{"compound": "amorphous HfO₂ with 6.7 OH per nm², then with OH replaced by F at 6.7 per nm²", "system": "recoil ejection of HfF from the surface, kick along the outward normal to the group HfF as a whole with ligands that it shared with its neighbours, which has 4 Hf-O, 2 Hf-F and 1 F-Hf bonds to the surface and whose Hf lies 3.49 Å below the highest atom, 1.19 nm² cell at 0 K, one trajectory after a recoil of 25.7 eV, the departing fragment being the kicked atoms with any ligands that hung on them, less any that have broken away", "method": "r²SCAN molecular dynamics", "remark": "a learned potential made the glass", "kinetic energy of the departing fragment along the normal (at 10.27 fs) [eV]": 23.55, "kinetic energy of the departing fragment along the normal (at 21.75 fs) [eV]": 19.22, "kinetic energy of the departing fragment along the normal (at 34.23 fs) [eV]": 15.13, "kinetic energy of the departing fragment along the normal (at 47.89 fs) [eV]": 12.62, "kinetic energy of the departing fragment along the normal (at 61.44 fs) [eV]": 11.08, "kinetic energy of the departing fragment along the normal (at 78.47 fs) [eV]": 7.54}